Simulation summary

Task: estimate the r²SCAN+rVV10 result for monolayer Ga2S3 in the α-In2Se3 structure (at +2% biaxial strain, uniform polarization reversal at fixed lattice, starting with the fourfold metal below and sixfold above, s is the path length over all atoms) (remark: not checked against measurements).
Answer: height of the middle anion above the metals' mean at s = 0.31 Å 0.32 Å, height of the middle anion above the metals' mean at s = 0.73 Å 0.27 Å, height of the middle anion above the metals' mean at s = 1.01 Å 0.23 Å, height of the middle anion above the metals' mean at s = 1.34 Å 0.17 Å, height of the middle anion above the metals' mean at s = 1.64 Å 0.11 Å and height of the middle anion above the metals' mean at s = 2.01 Å 0.03 Å

Q: What does ωB97M-V/C-PCM//B3LYP-D4 with no outer waters and a literature proton hydration energy give for the aqueous half-reaction [Cu(C2O4)(H2O)4] + e⁻ ⇌ [Cu(C2O4)(H2O)]⁻ + 3 H2O (ligand, in any protonation state: oxalate) (remark: the same calculation in ωB97M-V/SMD missed its lab check)?
A: The standard electrode potential relative to the standard hydrogen electrode (SHE) is 0.20 V.